Calculated properties

aqueous oxidation of the Si-H bond of Si-H on the dimer of a nine-atom cage cut from Si(100) and capped with H (a cluster model of silicon) by H2O2 with F⁻, 3 further explicit waters, etchant at 1 mol/L, its parts already together, multistep oxidation by ωB97M-V/SMD//B3LYP-D4 (remark: this method missed its lab check) => gas-phase electronic contribution to the activation free energy at 25 °C 1.3 kJ mol⁻¹, continuum solvation term of the activation Gibbs energy ΔG‡ at 25 °C 85.8 kJ mol⁻¹, ZPE correction to the activation free energy at 25 °C -8.7 kJ mol⁻¹, thermal enthalpy contribution to the Gibbs free energy of activation at 25 °C 1.8 kJ mol⁻¹, entropic component of the activation free energy (−TΔS, 25 °C) 50.7 kJ mol⁻¹
4H-SiC (P63mc), Ti on Si's site next to a vacancy of C, 4H polytype, charge -2, on the C site with 4 Si at 1.88 to 1.90 Å and the Si site with 4 C at 1.88 to 1.89 Å, atom: Si with 3 C at 1.92 to 1.96 Å and 1 Ti at 2.64 Å, 1.8 Å from the defect by r²SCAN ΔSCF (remark: such values missed their lab check; the frozen core may make Si's shifts 10 to 20% too large) => Si 2p binding energy shift with respect to the corresponding site in the pristine bulk -1.67 eV, Si 2p core-level binding energy shift relative to the average over Si sites in the perfect crystal -1.69 eV, initial-state term of ΔE_B(Si 2p) (defective minus perfect crystal, same site) -1.26 eV, final-state term of the Si 2p CLS (referenced to the equivalent site in the defect-free bulk) -0.41 eV
a (100) superlattice of anatase TiO2 and HfO2, 2 and 1 cation planes in turn, stress-free, space group C2/m, the ideal anatase cell's axes by DFT-LDA (remark: the same calculation in PBEsol on the r2SCAN+rVV10 structure missed its lab check; functionals give different space groups) => clamped-ion permittivity ε_∞,a 6.02, high-frequency relative permittivity ε_∞ in the b direction 5.86, ε_∞ (E ∥ c) 5.56
(101) face of α-cristobalite (SiO2) bearing 4.9 single silanols (≡Si–OH) per square nanometre, reaction O-AlEt2* + H2O2 → O-AlEt(OOH)* + C2H6 (co-reactant's ligand exchange; following O-H* + AlEt3 → O-AlEt2* + C2H6; the grafted Al is bonded to one O and one OH of the surface), 1.63 nm² cell by transition-state theory on HSE06-D3(BJ)//r²SCAN+rVV10 with a CCSD(T) cluster correction (remark: r2SCAN+rVV10 missed its lab check on barriers) => log10 k for the surface reaction of the adsorbed reactant (k in s⁻¹, 300 °C) 5.1, log10 k for the surface reaction of the adsorbed reactant (k in s⁻¹, 400 °C) 6.2